| Compound | Space group | Theory | Result |
|---|---|---|---|
| FeGaO3 (iron gallium oxide) | C2/m | r2SCAN+U | shear modulus 73 GPa; Young's modulus (Y) 192 GPa |
| SnGe2Si | R3m | r²SCAN | magnetic moment per atom 0.00 Bohr magnetons per atom |